Computed values

HISS predicts that La on Hf's site in monoclinic HfO2 (space group P21/c) (net spin 3 μB at charge +2 and 2 μB at charge +1) (remark: the same atoms are lower as another defect) has a mass-weighted displacement ΔQ between the charge states (+2/+1) of 3.66 amu^½ Å and a largest displacement of an atom between the charge states (+2/+1) of 0.16 Å.